{"formula": "clean monoclinic HfO2(001) slab", "case": "surface Hf atom (bonded to 5 O, and to N of the adsorbate; 0.8 Å below the adsorbate-free surface's top heavy atom) beside intact adsorbed aniline, areal coverage of 0.95 per square nanometer", "xc": "r2SCAN+rVV10", "remark": "the surface is metastable, as it has a lower form", "Hf-O bond length (min) [angstrom]": 1.99, "longest Hf-O bond distance [angstrom]": 2.33, "d(Hf–N_ads) [angstrom]": 2.37}